First-principles data

[DFT-r2SCAN] B1 C1 Sc1(10-12) slab [P63/mmc, #194]: work function = 3.60 eV
[DFT-r2SCAN] Al3 Ru1 Th2(10-10) slab [P63/mmc, #194]: work function = 3.13 eV
[DFT-r2SCAN] Al1 Au2 In1(1 1 -2) slab [P21/m, #11]: work function = 4.38 eV
[r2SCAN+rVV10] Al3 Re1 Th2(11-22) slab [P63/mmc, #194]: work function = 3.69 eV
[DFT-r2SCAN] Fe8Co2Ga [C2/m], (100) surface: work function = 4.40 eV
[DFT-r2SCAN] Hf2Rh3Cd [P4/mmm], (103) surface: work function = 4.33 eV
[DFT-PBEsol] epsilon1-Cu3Ge [Pmmn], (100) surface: work function = 4.86 eV; vs experiment: Cu3Ge (Pmmn): work function = 4.47 eV (epitaxial film on sapphire, average value, Kelvin probe force microscopy)
[DFT-r2SCAN] C15 ZrNi2(3 3 1) slab, nonmagnetic calculation: work function = 3.87 eV
[DFT-r2SCAN] Cu5As2 [Ibam], (121) surface: work function = 4.60 eV
[DFT-r2SCAN] Co3 Zr7(10-10) slab [P63mc, #186], nonmagnetic calculation: work function = 3.54 eV
[DFT-r2SCAN] As1 Pd1 Zr1(1 3 0) slab [Pmmn, #59]: work function = 3.32 eV
[DFT-r2SCAN] Si3 Tc5(1 1 1) slab [I4/mcm, #140]: work function = 4.62 eV